First-principles data

RPBE//r2SCAN+rVV10 predicts that the reaction Zn* + pyridine(g) → Zn(py)* (py = pyridine) at a top Zn atom (originally bonded to 4 F and 1 O) on surface-fluorinated wurtzite ZnO(10-10), θ(F) = 11.9 nm⁻² (1.34 nm^2 surface supercell) (remark: not checked against measurements; a state may be metastable; the surface is metastable, as it has a lower form) has a reaction energy of the ligand's uptake of 0.23 eV.
ωB97M-V//r2SCAN+rVV10 gives the reaction Al* + H(Me2amd)(g) → Al(Me2amd)* + H* (on O) (Me2amd = N,N'-dimethylacetamidinate) at a top Al atom (originally bonded to 3 O) on α-Al2O3 (0001), clean surface (1.37 nm^2 surface supercell) (remark: not checked against measurements; a state may be metastable) a reaction energy of the ligand's uptake of -2.44 eV.